Simulation summary

r2SCAN run on C [Fd3̄m, cubic], under uniaxial tension along [221], all other stress components relaxed finished: distance between the C-C neighbours that the load stretches most (at 0% tensile strain) = 1.541 Å, distance between the C-C neighbours that the load stretches most (at 1% tensile strain) = 1.555 Å, distance between the C-C neighbours that the load stretches most (at 2.5% tensile strain) = 1.576 Å, distance between the C-C neighbours that the load stretches most (at 5% tensile strain) = 1.614 Å, distance between the C-C neighbours that the load stretches most (at 7.5% tensile strain) = 1.657 Å, distance between the C-C neighbours that the load stretches most (at 10% tensile strain) = 1.707 Å